With DFT (PBEsol), we obtain for Bi₃SbO₂S₄ [Cm] a calculated min. direct gap of 1.430 eV.